alpha-cristobalite SiO₂(101) bearing 4.9 × 10¹⁴ F atoms/cm², after subsequent adsorption of 2.5 × 10¹⁴ HF molecules/cm², periodic surface cell, 1.63 nm² in area by r2SCAN+rVV10 (remark: a rebuilt layer, which a real surface needn't reach) → E_HOMO of the slab's top half (vs. vacuum level) -9.34 eV, CBM of the slab's upper half vs. vacuum -2.38 eV